Simulation summary

DFT-HSE06 gives V3P (space group I-4) a density of states N(E) averaged over approximately EF ± 0.4 eV of 0.505 states/eV per atom.

r2SCAN0 predicts that CaH4O2BrCl (space group Cm) (remark: doubtful: it includes the strain energy of another functional's geometry) has an enthalpy of mixing ΔH_mix from the C2/m end members CaH4O2Br2 and CaH4O2Cl2 of 2.122 meV atom⁻¹.

DFT-PBEsol gives the (110) GeSi2 surface (space group I41/amd) (slab thickness 6.9 Å, H-passivated) an ionization potential (IP) of 5.11 eV.

r2SCAN+SOC predicts that the (100) CaLa2Pt2 surface (space group P4/mbm) (11.9-Å-thick slab) (remark: doubtful: it includes the strain energy of another functional's geometry) has a surface energy of 0.99 J/m^2.

DFT-HSE06 predicts that a neutral Sr vacancy in Sr2Pt4PdGa3 (space group P-4m2) (30-atom cell, from the pure elements) (remark: doubtful: it includes the strain energy of another functional's geometry) has a formation energy of 3.40 eV.

DFT-HSE06 gives ordered Hf0.2Ti0.8C (space group I4/mmm) a density of states N(E) averaged over approximately EF ± 0.2 eV of 0.101 states/eV per atom.

r2SCAN+SOC predicts that Pb substituting for Mo (6-fold site) in Mo5Ge3 (space group C2/c) (1-in-20 replacement) has a density of states N(E) averaged over approximately EF ± 0.4 eV of 0.669 states/eV per atom.

DFT-HSE06 gives the (100) surface of CaRuBN (space group P4/nmm) (3.6 Å film) a density of states N(E) averaged over approximately EF ± 0.2 eV of 0.536 states/eV per atom.

DFT-r2SCAN predicts that the (11-20) KIrS2 surface (space group R3m) (16.6-Å-thick slab) has a calculated energy band gap of 0.68 eV.

DFT-r2SCAN predicts that the (10-10) Hf6GaSb2 surface (space group P-62m) (13.0-Å-thick slab) has a density of states N(E) averaged over approximately EF ± 0.2 eV of 0.829 states/eV per atom.

optPBE-vdW gives CuIn3 (space group P21/m) (remark: doubtful: it includes the strain energy of another functional's geometry) a formation energy per atom of 0.07 eV/atom.

DFT-PBEsol gives Ti2NbPd8 (space group C2/m) a bulk modulus K of 201 GPa.

DFT-HSE06 predicts that Ba3Pd2Zn4 (space group C2/m) has a density of states N(E) averaged over approximately EF ± 0.4 eV of 0.545 states/eV per atom.

N12 gives Sr substituting for Rb in RbCuC2 (space group P42/mmc) (1 in 8) (remark: doubtful: it includes the strain energy of another functional's geometry) an energy of substitution of -0.05 eV.

DFT-HSE06 predicts that La3InGe (space group Fmmm) (remark: doubtful: it includes the strain energy of another functional's geometry) has a formation energy per atom of -0.67 eV/atom.

DFT-PBEsol predicts that the (001) surface of CoCu8 (space group I4/mmm) (3.6 Å film) has a spin polarization ratio near the Fermi energy of -64.32 % and a largest local spin magnetic moment μ_spin of 1.674 μB.

DFT-PBEsol gives neutral S on the In site (next to 1 In, 1 S and 2 Te) in ordered InTe0.5S0.5 (space group Pmn21) (32-atom supercell) a calculated HOMO-LUMO gap of 0.000 eV.

DFT-PBEsol predicts that IrCo2Ga (space group F-43m) has a unit-cell parameter a of 5.807 Å.

rev-vdW-DF2 predicts that a sheet of TaPtSe5 (space group Cmcm) (1 layer) has a calculated energy band gap of 0.00 eV.

DFT-r2SCAN predicts that the (110) Ag4SbSe4 surface (space group C2/m) (14.7-Å-thick slab) has a density of states N(E) averaged over approximately EF ± 0.2 eV of 0.323 states/eV per atom.

WC gives Bi substituting for Sn (6-fold site) in a sheet of Sn2O3 (1-in-12 replacement) (remark: doubtful) an EA of 5.35 eV.

PET-OMAD-S (machine-learned potential) gives Au4Cu4Sn (space group I4/m) (remark: doubtful: it relaxed to a cell whose proportions differ from the given one's by over 8%) a bulk modulus K of 128 GPa.

DD-RSH-CAM predicts that Cu substituting for Ga in Ga2S2Te (space group I41md) (1 in 16) has a total spin magnetic moment of the cell of 2 μB and a largest local spin magnetic moment μ_spin of 0.802 μB.

DFT-PBEsol predicts that a neutral missing C atom in Hf2Rh6C (space group Fm-3m) (36-atom supercell) has a density of states N(E) averaged over approximately EF ± 0.4 eV of 0.609 states/eV per atom.

SOGGA gives Sn substituting for Bi in PtPd4Bi (space group C2/m) (1-in-6 replacement) (remark: doubtful: it includes the strain energy of another functional's geometry) an energy of substitution of -1.18 eV.

DFT (LDA) predicts that Se substituting for Br in K2PtCl6-type K2RuBr6 (1-in-24 replacement) (remark: doubtful: it includes the strain energy of another functional's geometry) has an energy of substitution of 1.71 eV.

vdW-DF2 gives a 2D slab of ZrSnSe4 (space group P2/c) (2L) a calculated Eg (direct) of 0.404 eV.

LDA+SOC gives the (100) PdFeOTe surface (space group P4/nmm) (5.8-Å-thick slab) (remark: doubtful: it includes the strain energy of another functional's geometry) a surface energy of 1.01 J/m^2.

DD-PBE0 predicts that TiSi7C8 (space group Cm) has a calculated widest band gap in the vicinity of the Fermi level of 2.439 eV and a calculated HOMO-LUMO gap of 2.439 eV.

HISS gives the (001) surface of Ba2InTe4 (space group P21/m) (9.3 Å film) a density of states N(E) averaged over approximately EF ± 0.2 eV of 0.059 states/eV per atom.

SevenNet-0 (machine-learned potential) predicts that Au substituting for Ru in CaRu2Ga3 (space group Cmcm) (1-in-8 replacement) has an energy of substitution of 0.01 eV.

DFT-HSE06 gives the (110) TiTaPtAl3 surface (space group Amm2) (8.2-Å-thick slab) a vacuum work function of 4.20 eV.